Calculated properties

a mean-field microkinetic model on RPBE//rev-vdW-DF2 (worse than guessing on published processes) predicts that [RhCl(CO)₂]2 + HCOOH thermal ALD of Rh on an Rh(100) substrate (doses: 10 Pa for 2 s then 100 Pa for 10 s, with 5 s purges) (remark: this model missed its lab check; the model has no sink for the precursor's carbon, so any that stays limits growth; no growth of Rh; that may be false, as this functional puts deposition too far uphill) has a net Rh atom uptake per ALD cycle at 100 °C of 0.00 atoms/nm².